DFT results

Compound  Symmetry  Case  Functional  Strain-induced change in total energy [meV atom⁻¹]  Average in-plane stress (σxx + σyy)/2 (tensile > 0) [GPa]
TlSe-type InGaSe2  #140  -1.5% isotropic strain within the (110) plane  DFT (r2SCAN)  2.763  -1.073